First-principles data

When rhombohedral dichromium triselenide ((0001) biaxial strain, ε = +2.4%) is calculated with PBE (remark: doubtful), the D(E) averaged from about 0.2 eV below to about 0.2 eV above EF is 0.152 states/eV per atom and the spin polarization near EF is 95.49 %. When SiO2 (Imma) is calculated with r²SCAN, the calculated band gap Eg is 6.18 eV. In the lab, SiO2 (phase not stated) shows a band gap of 9.0 eV (indirect). When Au3PS4 (#31) is calculated with PBEsol, the orientationally averaged effective hole mass (harmonic average) is 0.650 m0. We ran r²SCAN+rVV10 on CdGe2SiTe5 (P3m1) (-1.6% biaxial strain in the (0001) plane) and found that its D(E) averaged from about 0.2 eV below to about 0.2 eV above EF is 0.516 states/eV per atom. We ran PBEsol on Al5As6Ga (#25) (uniaxial ε_[010] = +2%, ε⊥ = 0) and found that its orientationally averaged effective hole mass (harmonic average) is 0.199 m0, its strain-induced change in total energy is 3.620 meV atom⁻¹ and its σ_uniaxial (tensile > 0) is 2.539 GPa. When NiPd (#166) (-1% axial strain in the [11-20] direction) is calculated with SevenNet-l3i5 (machine-learned potential), the strain-induced change in total energy is 0.700 meV atom⁻¹ and the σ_uniaxial (tensile > 0) is -1.708 GPa. We ran PBE+D3(BJ) on WSSe (P-3m1) (+1.5% uniaxial strain along [11-20], other dimensions held) and found that its strain-induced change in total energy is 2.833 meV atom⁻¹ and its σ_uniaxial (tensile > 0) is 3.246 GPa. We ran PBE on N7Nb2Ti5 (#12) (C2/m ordering, 33% unlike pairs) and found that its average volume per atom is 9.9 Å3/atom. When CaClMgP (#160) is calculated with PBE0@PBE, the calculated band gap Eg is 3.35 eV. When HfSnO4 (P-4m2) is calculated with PBE, the lowest ω_opt(Γ) (< 0 if imaginary) is 40.96 1/cm, the orientationally averaged electronic relative permittivity εr,∞ is 5.258 and the n∞ (orientational average) is 2.293. We ran PBEsol on BrGeI2K (#123) and found that its lowest ω_opt(Γ) (< 0 if imaginary) is -67.89 1/cm. We ran PBE on CsInO2 (#194) (remark: doubtful: it includes the strain energy of another functional's geometry) and found that its E_form is -1.56 eV/atom. When C6GeSi3 (#160) is calculated with rev-vdW-DF2, the average volume per atom is 10.2 Å3/atom. When GaN2Y (#156) is calculated with PBEsol, the elastic constant C33 is 180.2 GPa, the elastic constant C44 is 29.88 GPa, the VRH Poisson's ratio is 0.368, the aggregate compressional wave velocity VP is 5.798 km/s, the polycrystalline transverse sound velocity is 2.650 km/s and the Debye temperature from elastic constants is 363.8 K. When Ba2O6SnTi (#25) ((100) biaxial strain, ε = -1.2%) is calculated with PBE, the calculated band gap Eg is 1.84 eV. We ran SevenNet-0 (machine-learned potential) on Co6NbTa (#187) and found that its average volume per atom is 12.0 Å3/atom. We ran PBEsol on zirconium titanate (#31) ((001) biaxial strain, ε∥ = +2%, ε⊥ = 0) and found that its nearest-neighbor distance averaged over all atoms is 1.909 angstrom, its shortest O–neighbor distance in the first coordination shell is 1.813 angstrom and its largest O–ligand distance in the first coordination shell is 2.098 angstrom. When Ba2HfO4 (I4/mmm) is calculated with PBEsol, the average volume per atom is 16.5 Å3/atom. When a sheet of WMoS4 (-2% uniaxial strain in its plane, at right angles to a shortest lattice vector) is calculated with GFN1-xTB (tight binding), the calculated band gap Eg is 1.86 eV. When AuNiO2 (P63/mmc) is calculated with RPBE, the magnetic moment per atom is 0.25 μ_B/atom. We ran MACE-MPA-0 (machine-learned potential) on InPbS2 (#123) (remark: without LO-TO splitting) and found that its maximum zone-center phonon frequency (no LO-TO splitting) is 145 1/cm. We ran r²SCAN on BInN4Sc2 (#166) (remark: doubtful: it includes the strain energy of another functional's geometry) and found that its E_form is -0.60 eV/atom. When MgO8Zr4 (#166) is calculated with PBEsol, the average volume per atom is 13.7 Å3/atom. We ran PBE on Hf2Zr5N7 (C2/m) (C2/m order with 38% unlike pairs) and found that its D(E) averaged from about 0.4 eV below to about 0.4 eV above EF is 0.320 states/eV per atom.